cadmium sulfide (Cm) was studied in DD-r2SCANH, where its computed widest DOS gap near the Fermi level EF equals 2.493 eV and its computed E_LUMO − E_HOMO equals 2.493 eV. When CdS (wurtzite, P63mc) is measured, the band gap is 2.5 eV. Within DFT (PBEsol), a Ga-for-Si substitution in wurtz-kesterite copper zinc silicon sulfide (1 of 4 replaced) is found to have a computed widest DOS gap near the Fermi level EF of 1.577 eV and a computed E_LUMO − E_HOMO of 0.000 eV. As measured, undoped Cu2ZnSiS4 (orthorhombic, wurtzite-derived, Pmn21) has a band gap of 3.25 eV.